First-principles data

formula	symmetry	functional	in-plane electron effective mass m*<sub>ab</sub> [m0]	electron m* (∥ c) [m0]
Cs<sub>2</sub>AgZn<sub>2</sub>F<sub>7</sub>	I4/mmm	r²SCAN	0.56	0.83